anatase polymorph of TiO₂ with 1 O-site vacancy and substitution of 2 Ti by Nd per 8 formula units, space group P1, lowest-energy configuration sampled, fully relaxed at zero pressure, a ≤ b in the parent anatase frame, single domain, strain held fixed, 0 K / DFT (LDA) (remark: the same calculation in r2SCAN+rVV10 missed its lab check; the anatase cell is probably only metastable; the anatase cell is partly reconstructed) / effective dielectric constant along the a axis over a ±1 MV/cm field range: 21.1 / P_ind at 1 MV/cm along the less polarizable of +a and −a: 1.78 μC/cm2 / energy storage density (ESD) at 1 MV/cm in the stiffer of the ±a directions: 0.88 J/cm³ / induced polarization along the a axis at 1 MV/cm for the softer field polarity: 1.79 μC/cm2 / energy storage density at 1 MV/cm along the a axis, in the softer sense: 0.89 J/cm³
amorphous InGaZnO₄ quenched at 3 K/ps, O atom (neighbours Ga at 1.89 Å (which has 5 O), Zn at 2.11 Å (5 O), In at 2.13 Å (6 O), In at 2.25 Å (6 O)), sample 8, generated by quenching, no defect introduced / HSE06 ΔSCF on r2SCAN geometries (remark: not checked against measurements; a learned potential made the glass) / O 1s binding energy relative to the average for oxygen in the defect-free film: 0.20 eV
the aqueous cleavage of the Si-Ge bond of Si(GeH3)(OH)2-GeH3 (a cluster model of SiGe) by HF, 3 further explicit waters, etchant at 1 mol/L, associative path / DLPNO-CCSD(T)/CBS//B3LYP-D4 plus ωB97M-V/SMD solvation (remark: this method missed its lab check; ωB97M-V's barriers for Ge and SiGe are far above those from measured etch rates) / Gibbs free energy barrier at 25 °C (largest rise from the reactants or any preceding minimum): 69.4 kJ mol⁻¹ / log10 of the Eyring rate constant per bond (s⁻¹) at 25 °C and 1 M etchant: 0.6
aqueous [Cr(C₆H₅N₃)(H₂O)₅]³⁺ ion, octahedral, quartet, ligand bound by 1 ring N, protonated at ring N; ligand, in any protonation state: benzotriazole / B3LYP-D4/C-PCM with no outer waters / r(O–H) for the most positive H: 0.975 Å / ZPE: 622.2 kJ mol⁻¹ / coordination number of chromium: 6
wurtzite AlN with Cr on 16.7% of the cation sites, stress-free, one quasi-random Al40Cr8N48 cell / r2SCAN+rVV10 / average AIM (Bader) charge of Al: 2.50 e / average AIM (Bader) charge of Cr: 1.56 e / average AIM (Bader) charge of N: -2.34 e
amorphous Al2O3 with 7.2 OH per nm², reaction OH* + CF3COOH → O2CCF3* + H2O, 1.11 nm² cell, gas at 10 Pa / transition-state theory on r2SCAN+rVV10 (remark: this method missed its lab check on sticking probabilities; no saddle was found; one patch of a glass that a learned potential made; the slab has a lower form; with estimated vibrations) / common logarithm of the net per-site reaction rate in s⁻¹ at 150 °C, competition from other reactions ignored: 2.2 / common logarithm of the net per-site reaction rate in s⁻¹ at 250 °C, competition from other reactions ignored: 2.1 / common logarithm of the net per-site reaction rate in s⁻¹ at 350 °C, competition from other reactions ignored: 2.0 / common logarithm of the net per-site reaction rate in s⁻¹ at 450 °C, competition from other reactions ignored: 2.0
aqueous [Co(C₂H₇NO)(H₂O)₄]³⁺ ion, octahedral, singlet, ligand bound by 1 alcohol OH and 1 amine N, protonated at coordinated alcohol O; ligand, in any protonation state: ethanolamine / B3LYP-D4/C-PCM with no outer waters / r(O–H) for the most positive H: 0.976 Å / ZPE: 550.4 kJ mol⁻¹ / coordination number of cobalt: 6
an isolated pair of neutral Ni and Hg atoms, lowest electronic state found, positive if the Hg end is positive / scalar-relativistic r2SCAN / dipole moment μ at an interatomic distance of 2.4 Å: 0.71 D
amorphous SiO₂ surface bearing 4.1 OH groups per nm², reaction O-H* + Ru(EtCp)2 → O-Ru(EtCp)* + EtCpH (Ru(EtCp)2 = bis(ethylcyclopentadienyl)ruthenium) at a full inhibitor layer of 2,2,6,6-tetramethyl-3,5-heptanedione (enol) (bound by Hthd + OH* → C11H19O2* + H2O; 1.4 per nm²), less one molecule per cell,, supercell area 1.45 nm², p_gas = 10 Pa / transition-state theory on HSE06-D3(BJ)//r2SCAN+rVV10 (remark: not checked against measurements; one patch of a glass that a learned potential made; the slab has a lower form; with estimated vibrations) / activation energy of the reaction from the adsorbed state, from the local Arrhenius slope at 250 °C: 1.73 eV / common logarithm of the forward reaction rate coefficient (per second, from the adsorbed state) at 250 °C: -3.5 / common logarithm of the rate coefficient for the reverse process (per second) at 250 °C: 4.9 / activation energy from the local Arrhenius slope for gaseous product desorption at 250 °C: 1.90 eV / log10 of the rate coefficient for desorption of the gaseous product in s⁻¹ at 250 °C: -2.7 / base-10 logarithm of the per-site forward rate in s⁻¹ at 250 °C, assuming no reverse reaction: -8.2
w-GaN:Y with Y at 41.7% of cation sites, stress-free, Ga₂₈Y₂₀N₄₈ SQS supercell, one configuration / hybrid DFT (HSE06) (remark: the same calculation in r2SCAN+rVV10 missed its lab check) / ε∞,⊥: 5.64 / high-frequency relative permittivity ε∞ along c: 5.67
the gas-phase dissociative electron attachment e⁻ + SF3Cl → SF2Cl + F⁻ / PBE0-D3(BJ)//ωB97X-D3(BJ) (remark: not checked against measurements) / thermodynamic threshold energy at 0 K: 0.37 eV
a-In–Ga–Zn–O with cation ratio In:Ga:Zn = 2:2:1, Zn atom (bonded to 4 O; 3.17 Å from the defect) at interstitial H (charge -1; as H on metal; nearest metals Ga at 1.7 Å, Zn at 1.8 Å, Zn at 2.7 Å, Ga at 3.0 Å and Ga at 3.1 Å) / DFT (r2SCAN) (remark: such values missed their lab check; a learned potential made the glass; usually not the lowest form at this charge) / QCC C_Q for Zn-67: -19.2 MHz / electric field gradient asymmetry parameter: 0.73
surface reaction between RuCl₂(CO)₃* and Si(CH₃)₃* giving RuCl(CO)₃* and SiCl(CH₃)₃* on ruthenium (0001) / r2SCAN+rVV10//rev-vdW-DF2 (remark: this method puts whole depositions too far uphill) / ΔE_rxn (species adsorbed separately): 0.44 eV
Ag on Pd's site beside a vacancy of Se in free-standing monolayer PdSe2 (pentagonal) / hybrid DFT (HSE06) (remark: such values missed their lab check) / (-1/0) acceptor level above the valence band: 1.21 eV / (-1/0) acceptor level below the conduction band: 1.00 eV / vacuum-referenced (0/-1) charge transition level: -4.76 eV
a-In–Ga–Zn–O with cation ratio In:Ga:Zn = 2:1:1, O atom (bonded to 2 In and 2 Zn; 2.44 Å from the defect) at interstitial H (charge -1; as a hydroxyl; nearest metals In at 2.5 Å, Zn at 2.6 Å, Ga at 2.6 Å, In at 2.6 Å and In at 3.0 Å) / DFT (r2SCAN) (remark: such values missed their lab check; a learned potential made the glass; it may ionize in a larger cell; metals trap two of the electrons, and in HSE06 such forms are almost never as stable as charge +1; includes a lasting rearrangement of the glass; the sign means little, as η is near 1) / C_Q(¹⁷O): -1.42 MHz / electric field gradient asymmetry parameter: 0.97
a-In–Ga–Zn–O with cation ratio In:Ga:Zn = 2:1:2, Ga atom (bonded to 4 O; 3.73 Å from the defect) at an O vacancy holding one H (charge +1; as H on metal; the missing O was bonded to 1 In, 1 Ga and 2 Zn; nearest metals Zn at 2.0 Å, Zn at 2.0 Å, Ga at 2.2 Å, In at 2.9 Å and Zn at 3.1 Å) / DFT (r2SCAN) (remark: such values missed their lab check; a learned potential made the glass; includes a lasting rearrangement of the glass) / ⁷¹Ga quadrupolar coupling constant C_Q: -21.0 MHz / electric field gradient asymmetry parameter: 0.28
4H-SiC in P63mc, As on Si's site next to a vacancy of Si, 4H polytype, charge -1, spin 1, on the quasi-cubic site of Si and the quasi-cubic site of Si, about C1 symmetry / PBEsol on HSE06 geometries / N↑ − N↓ summed over all As atoms: 0.00 electrons / N↑ − N↓ summed over all C atoms: 1.83 electrons / N↑ − N↓ summed over all Si atoms: 0.17 electrons
(benzene)(1,3-cyclohexadiene)ruthenium adsorbed on hydroxylated monoclinic ZrO2(-111), with 4.5 bridging OH per nm², coverage 0.75 per nm², intact / r2SCAN+rVV10 / shortest bond from adsorbate H to surface Zr: 2.44 Å / largest change in Ru-C bond length on adsorption: 0.044 Å
pre-reaction complex of the gas-phase ligand exchange TaCl₅ + Al(C₂H₅)₃ → Ta(C₂H₅)Cl₄ + Al(C₂H₅)₂Cl, in the singlet electronic state / ωB97X-D3(BJ) / Ta-Cl internuclear distance for the bond broken in going from reactants to products: 2.42 Å / MBO of the Ta–Cl bond that breaks in the reaction: 0.84 / Al-C internuclear distance for the bond broken in going from reactants to products: 2.00 Å / MBO of the Al–C bond that breaks in the reaction: 0.86 / separation of the tantalum and carbon atoms between which the reaction forms a bond: 2.67 Å / MBO(Ta–C) for the bond formed during the reaction: 0.32
*CH₂NH → *CHNH + *H on t-WSi₂(112) (tetragonal phase, Si-terminated) / RPBE//rev-vdW-DF2 (remark: not checked against measurements) / ΔE_rxn (species adsorbed separately): 0.25 eV
the transition state of the gas-phase reaction WCl5 + Si(OH)(NH2)3 → W(OSi(NH2)3)Cl4 + HCl, doublet path; second reactant: a molecular model of a silanol on nitride; surface modeled: silicon nitride / ωB97X-D3(BJ) / distance between the W and Cl atoms of the bond being broken: 2.62 Å / Mayer bond order of the scissile tungsten–chlorine bond: 0.49 / distance between the H and O atoms of the bond being broken: 1.29 Å / Mayer bond order of the scissile hydrogen–oxygen bond: 0.30 / r(W–O) for the bond being formed: 1.93 Å / forming-bond W-O Mayer BO: 0.87
chlorine transfer from SiCl₃* to the Sc/Si-terminated ScSi(010) surface (c < a < b axis convention) to give SiCl₂* and Cl* / optB88-vdW//rev-vdW-DF2 (remark: the same calculation in rev-vdW-DF2 missed its lab check; the program warned about an electronic state; the saddle has no imaginary mode on a rigid slab; the barrier may be too low, as DFT didn't follow the whole path) / reaction barrier measured from the adsorbed reactant: 0.00 eV
gas-phase reaction Si(CH3)3(OCH(CH2N(CH3)2)(CH3)) → Si(CH3)3(OCHCH3) + CH3N(CH2)CH3 / optB88-vdW//PBE0-D3(BJ) (remark: not checked against measurements) / ΔH_rxn at 298 K: 296.2 kJ mol⁻¹
a-In₂O₃, In atom (with a share of the trapped electrons; neighbours O at 2.12, 2.17, 2.20 and 2.26 Å; nearest metal In at 3.04 Å; 4.05 Å from the defect) at interstitial H (charge -1; as a hydroxyl; nearest metals In at 2.6 Å, In at 2.7 Å, In at 2.8 Å, In at 2.9 Å and In at 2.9 Å) / DFT (r2SCAN) (remark: such values missed their lab check, which had only other elements; a learned potential made the glass; it may ionize in a larger cell; metals trap two of the electrons, and in HSE06 such forms are almost never as stable as charge +1; includes a lasting rearrangement of the glass) / quadrupole coupling constant C_Q of ¹¹⁵In: 292 MHz / electric field gradient asymmetry parameter: 0.30